DFT results

* Ti₂NbSn (110) (Ama2), 10.7 Å film: GGA-PBEsol electron work function 3.92 eV
* ordered PdIn₀.₅Ga₀.₅ (P6₃/mmc): GGA-PBEsol E_f -0.60 eV/atom
* Sc₅Si₂Te₂ (100) (Cmce), 14.2 Å film: r²SCAN electron work function 3.73 eV
* BiBr (bismuth monobromide) (P1̄), tin substitutional on bismuth (SnBi) (site 3 of 4), 1 in 16: HSE06+D3(BJ) (remark: doubtful: the run may have ended in a false, metastable or unconverged electronic or spin state) theoretical ε(lowest unoccupied) − ε(highest occupied) 0.000 eV, net magnetic moment of the simulation cell (spin only) 0.500 μ_B, largest local spin magnetic moment μ_spin 0.164 μ_B
* Ta5GaB2 (Fmmm), neutral Ga-on-Ta antisite (14-fold site), 32-atom cell, from the pure elements: HSE (remark: doubtful: it includes the strain energy of another functional's geometry) formation energy E_f 1.31 eV
* SnSi5C6 (Pmm2), Bi substituting for Sn, 1 in 6: HSE (remark: doubtful: it includes the strain energy of another functional's geometry) energy of substitution 3.20 eV
* Li₄BaBiSb (P2/m): LDA (remark: doubtful: it includes the strain energy of another functional's geometry) mixing energy relative to Li₄BaBi₂ and Li₄BaSb₂ in the R3̄m structure 0.940 meV atom⁻¹
* Fe8Zn (I4/mmm): r²SCAN magnetic moment 2.34 μB/atom
* Ti₃Nb₂Ru₅ (110) (P4/mmm), 6.5 Å film: PET-OMat-S (machine-learned potential) specific surface energy 2.31 J/m^2
* ordered W₀.₅Mo₀.₅ (R3), neutral vacancy on the molybdenum sublattice (VMo) (12-fold site), 32-atom cell: r²SCAN-L DOS within ~0.4 eV of EF 0.600 states/eV per atom
* SrCl₄ (P1̄): r²SCAN E_f -1.68 eV/atom
* CsIrS2 (P63/mmc), (11-20) surface, 5.6 Å film: PET-MAD-S 1.6 (machine-learned potential) specific surface energy 0.71 J/m^2
* Sc3Zn7Ga2 (C2/m), Cd substituting for Ga, 1 in 6: r²SCAN DOS within ~0.4 eV of EF 0.572 states/eV per atom
* Ti2Cr2C3N (R-3m), (11-20) surface, 5.9 Å film: r²SCAN+rVV10 electron work function 4.08 eV
* ScZr₂Ni₂ (P4/mbm): GGA-PBEsol (remark: without LO-TO splitting) ω_max(Γ) 222 1/cm
* RhCo4Ga5 (P4/mmm), (110) surface, 4.1 Å film: GGA-PBEsol mean distance to the closest neighbouring atom 2.477 Å, slab thickness d between the centres of the outermost atoms 2.515 Å, shortest interatomic distance 2.458 Å
* D022 VAl3 (I4/mmm), Re substituting for V, 1 in 9: r²SCAN DOS within ~0.4 eV of EF 0.288 states/eV per atom
* K2AuI2Br3 (P1): GGA-PBEsol E_f -1.04 eV/atom
* HfNi₃Ge₂ (101̄0) (P6₃/mmc), 10.5 Å film: r²SCAN specific surface energy 1.73 J/m^2
* CoAsO₄ (Pnc2), nickel substitutional on cobalt (NiCo), 1 in 4: GGA-PBEsol net magnetic moment of the simulation cell (spin only) 1.006 μ_B, largest local spin magnetic moment μ_spin 0.882 μ_B
* NbIr3 (Pm-3m), Hf substituting for Ir, 1 in 24: r²SCAN (remark: doubtful) energy of substitution 0.60 eV
* B-tantala (001) (C2/c), 8.0 Å film: r²SCAN IP 8.67 eV
* YAuO₂ (P6₃/mmc), neutral vacancy on the yttrium sublattice (VY), 32-atom cell: r²SCAN net magnetic moment of the simulation cell (spin only) 3 μ_B, largest local spin magnetic moment μ_spin 0.261 μ_B
* NbRuCu (110) (I4mm), 9.1 Å film: GGA-PBEsol specific surface energy 2.22 J/m^2